Computed values

Within r²SCAN, zirconium [Fm-3m] is found to have a dNN(Zr–Zr) of 3.21 Å.
C28H22Br4O4 [P-1] was studied in HSE06, where its computed direct band gap equals 1.36 eV and its bandgap calculated with spin–orbit coupling (SOC) equals 1.32 eV.
SrLa3Mn4O12 [Im-3m] was studied in r2SCAN+U, where its ε2 at 3 eV excluding the intraband (Drude) term equals 0.46 and its ε2 at 5 eV excluding the intraband (Drude) term equals 3.3.
C18H10N2S2 [Pmn21] was studied in r2SCAN+rVV10, where its mean C Bader volume equals 10.1 Å^3, its mean H Bader volume equals 6.5 Å^3, its mean N Bader volume equals 16.9 Å^3 and its mean S Bader volume equals 25.7 Å^3.
thallium cadmium tin bromide (Tl2CdSnBr6) [R3] was studied in r2SCAN+rVV10, where its ΔHf equals -0.91 eV per atom.
Within r2SCAN+rVV10, sodium thallium gallium bromide (NaTl2GaBr4) [P2/m] is found to have a Tl 6s PDOS per atom integrated over occupied states of 1.9, a DOS-weighted average of E − E_VBM over occupied Tl 6s states of -4.64 eV, a Tl 6p PDOS per atom integrated over occupied states of 0.8, a Ga 4s PDOS per atom integrated over occupied states of 1.9, a DOS-weighted average of E − E_VBM over occupied Ga 4s states of -3.45 eV and a Ga 4p PDOS per atom integrated over occupied states of 0.9.
Within r²SCAN, CaIr2Ga5 [Immm] is found to have a mean Ca Bader volume of 14.3 Å^3, a mean Ir Bader volume of 24.4 Å^3 and a mean Ga Bader volume of 16.0 Å^3.
Within r²SCAN, Hf2CuGa3 [R-3m] is found to have a mean atomic volume of 16.0 Å3/atom.
Within HSE06, Na5CoO2S [P4/mmm] is found to have a computed direct band gap of 2.77 eV.
Within r2SCAN+rVV10, Mg(NO3)2·2H2O [P21/c] is found to have a pressure coefficient of the band gap dE_g/dP of -0.3 meV/GPa, a computed volumetric deformation potential of the energy gap of 0.01 eV, a computed dE_g^dir/d ln V of 0.01 eV and a bulk modulus of 26.7 GPa.
Within r2SCAN+U, tetragonal La2CoO4 [I4/mmm] is found to have a G-modulus of 71.7 GPa, an E-modulus of 186 GPa, a ν of 0.30, a theoretical density of 6.94 g/cc, a bulk modulus of 153 GPa and a Ranganathan–Ostoja-Starzewski anisotropy index of 0.24.
CsNa3PbO4 [P-1] was studied in r2SCAN + SOC, where its SOC-corrected r2SCAN band gap equals 2.06 eV.
YPd3Al2 intermetallic [P6/mmm] was studied in r²SCAN, where its bare plasma frequency ωpl equals 5.54 eV, its root-mean-square Fermi velocity equals 6.59 ×10⁵ m/s, its ρ·λ equals 11.4 ×10⁻¹⁶ Ω m², its smallest intraband plasma frequency equals 4.05 eV, its ħω_p (max) equals 7.70 eV and its product of bulk resistivity and mean free path (ρ0λ) along the optimal axis equals 6.64 ×10⁻¹⁶ Ω m².
Within r2SCAN+rVV10, the 119Sn Mössbauer spectrum of SrInSnH [P3m1] is found to have an isomer shift at Sn nuclei (CaSnO3 or SnO2 standard) of 1.87 mm/s, a Mössbauer quadrupole splitting of tin of 0.83 mm/s, a Vzz(Sn) of -10.0 ×10²¹ V/m² and a quadrupole asymmetry parameter for tin of 0.00.
Within r²SCAN, ScMgAg4 intermetallic [Cmmm] is found to have an abs. cross section per particle volume (small sphere in water, 400–700 nm) of 20 μm²/μm³ and an abs. cross section per particle volume (small sphere in water, 700–1350 nm) of 7.9 μm²/μm³.
Within r2SCAN+U, KSrUCl6 [P-31c] is found to have a U-site μ_spin magnitude (incl. SOC) of 2.62 Bohr magnetons and a total spin mag. moment incl. SO coupling of 2.90 μB per formula unit.
strontium yttrium selenide (SrY2Se3) [P-3m1] was studied in r2SCAN+rVV10, where its reflectivity at 450 nm equals 7 %, its reflectivity at 550 nm equals 32 %, its reflectivity at 633 nm equals 60 % and its reflectivity at 650 nm equals 63 %.
potassium copper plutonium bromide (KCuPuBr6) [C2/c] was studied in r2SCAN+U+rVV10, where its magnitude of the Cu quadrupole coupling constant equals 21.1 MHz and its highest Cu NQR frequency equals 10.6 MHz.
Within r²SCAN, NbNi15Sn4 intermetallic [P4/mmm] is found to have a Nb 4d PDOS per atom integrated over occupied states of 4.3, a mean energy of the filled niobium 4d states measured from the Fermi level of -3.71 eV, a Ni 3d PDOS per atom integrated over occupied states of 8.9, a mean energy of the filled nickel 3d states measured from the Fermi level of -2.02 eV, a Sn 5s PDOS per atom integrated over occupied states of 1.5 and a mean energy of the filled tin 5s states measured from the Fermi level of -8.72 eV.
calcium nickel silicide (Ca2NiSi2) [C2/m] was studied in r²SCAN, where its K0 equals 61 GPa.
Within r²SCAN, TbCo9Si4 [I4/mcm] is found to have a theoretical density of 7.89 g/cc.
NaAcCd2O4 [I4/mmm] was studied in r²SCAN, where its me* (∥ ab) equals 0.19 mₑ and its me*[001] equals 0.18 mₑ.
Within r²SCAN, nickel iridium selenide (NiIrSe6) [P-1] is found to have a separation of the two highest valence bands in the VBM spin channel of 0.20 eV.
Ba2P2TeO9 [P-1] was studied in r²SCAN, where its Ba 5p PDOS per atom integrated over occupied states equals 5.9, its DOS-weighted average of E − E_VBM over occupied Ba 5p states equals -10.14 eV, its P 3p PDOS per atom integrated over occupied states equals 1.1, its DOS-weighted average of E − E_VBM over occupied P 3p states equals -4.71 eV, its Te 5s PDOS per atom integrated over occupied states equals 1.5 and its DOS-weighted average of E − E_VBM over occupied Te 5s states equals -8.49 eV.
Within r²SCAN, K5AtO6 [C2/m] is found to have a Vzz(At) of -2.97 ×10²¹ V/m² and a quadrupole asymmetry parameter for astatine of 0.31.
Within r²SCAN, AuRh(SO4)2 [C2/m] is found to have a Vzz(Rh) of 2.92 ×10²¹ V/m², a quadrupole asymmetry parameter for rhodium of 0.33, a Vzz(S) of 1.62 ×10²¹ V/m², a quadrupole asymmetry parameter for sulfur of 0.51, a magnitude of the S quadrupole coupling constant of 2.71 MHz and a highest S NQR frequency of 1.41 MHz.
Within r²SCAN, Fe3Ir intermetallic [I4/mmm] is found to have a Fe-site μ_spin magnitude (incl. SOC) of 3.01 Bohr magnetons, an Ir-site μ_spin magnitude (incl. SOC) of 0.70 Bohr magnetons and a total spin mag. moment incl. SO coupling of 9.39 μB per formula unit.
Within r²SCAN, Sr6Zn2In intermetallic [Immm] is found to have a dNN(Zn–Zn) of 2.55 Å, a first-neighbor distance r(Sr–Zn) of 3.30 Å and a first-neighbor distance r(Sr–In) of 3.55 Å.
C13H14N3O4P [C2] was studied in r2SCAN+rVV10, where its C 2p PDOS per atom integrated over occupied states equals 2.7, its DOS-weighted average of E − E_VBM over occupied C 2p states equals -5.21 eV, its H 1s PDOS per atom integrated over occupied states equals 0.6, its DOS-weighted average of E − E_VBM over occupied H 1s states equals -6.73 eV, its P 3p PDOS per atom integrated over occupied states equals 1.1 and its DOS-weighted average of E − E_VBM over occupied P 3p states equals -6.58 eV.
Within r²SCAN, Y2RuZn [P4/mmm] is found to have a stiffness matrix element C11 of 151 GPa, a stiffness matrix element C12 of 58.6 GPa, a stiffness matrix element C13 of 56.5 GPa, a stiffness matrix element C33 of 109 GPa, a stiffness matrix element C44 of 36.2 GPa and a stiffness matrix element C66 of 39.1 GPa.
Mg6RhAg3 [P21/m] was studied in r²SCAN, where its Vzz(Rh) equals -1.06 ×10²¹ V/m² and its quadrupole asymmetry parameter for rhodium equals 0.45.
yttrium platinum bismuth antimonide (Y2Pt2BiSb) [Pm] was studied in r²SCAN, where its first-neighbor distance r(Pt–Sb) equals 2.82 Å, its first-neighbor distance r(Y–Pt) equals 2.82 Å and its first-neighbor distance r(Pt–Bi) equals 2.88 Å.